Simulation summary

a C dangling bond (backed by three C, a C on a Si site of the top layer) with added S near the interface of SiO2 on the polar faces of 4H-SiC (model 4) (1.1 Å into the 4H-SiC from interface 1, the Si face, (0001), of 4H-SiC against SiO2) was studied in r2SCAN meta-GGA (remark: one site in one model; a lower structure may be missing; its depth differs with its charge; the same calculation in HSE06 missed its lab check), where its position of the 0/-1 charge transition level relative to the valence-band maximum of 4H-SiC equals 1.73 eV.